[LDA] GeGa₂Se₂Te₂ (I4̄m2): formation energy = -0.13 eV atom⁻¹
[PBE] Mg₃ZnSe₄ (P4̄3m): formation energy = -1.11 eV atom⁻¹
[rev-vdW-DF2] ScB₂N₃ (Fmm2): formation energy = -0.82 eV atom⁻¹
[SevenNet-l3i5 (machine-learned potential)] GeMoCSn (P3m1): formation energy = 0.71 eV atom⁻¹
[MACE-MPA-0 (machine-learned potential)] SnGeSiO6 (P2): formation energy = -2.04 eV atom⁻¹
[MACE-MPA-0 (machine-learned potential)] NaLiNb2O6 (R3): formation energy = -2.60 eV atom⁻¹
[PBEsol] h-ScN, initially wurtzite: formation energy = -1.94 eV atom⁻¹ [measured: ScN (Fm-3m): formation enthalpy = -313.8 kJ/mol (298.15 K)]
[MACE-MPA-0 (machine-learned potential)] NaOH (P4/nmm): formation energy = -1.47 eV atom⁻¹ [measured: NaOH (Cmcm): formation enthalpy = -425.61 kJ/mol, or -1.4704 eV/atom (298.15 K)]
[r²SCAN+D3(BJ)] BaSnO₂S (P4/mmm): formation energy = -1.90 eV atom⁻¹
[PBEsol] MnCoNi2 (Pmmm): formation energy = 0.00 eV atom⁻¹
[LDA] Ag₂ZnSiSe₄ (I4̄): formation energy = -0.33 eV atom⁻¹
[PBEsol] 51R-SiC: formation energy = -0.27 eV atom⁻¹ [measured: SiC (β, cubic, F-43m): formation enthalpy = -65.3 kJ/mol (298 K)]
[PET-OMat-S (machine-learned potential)] κ-AlCo₃C (Pm3̄m): formation energy = -0.25 eV atom⁻¹
[PET-OMAD-S (machine-learned potential)] NbRuAgAl (F-43m): formation energy = -0.11 eV atom⁻¹
[PET-MAD-S 1.6 (machine-learned potential)] Si₃P₄ (I4̄3d): formation energy = 0.02 eV atom⁻¹
[PBE] Zr₃Ta₅C₈ (R3̄m) (remark: doubtful: it includes the strain energy of another functional's geometry): formation energy = -0.82 eV atom⁻¹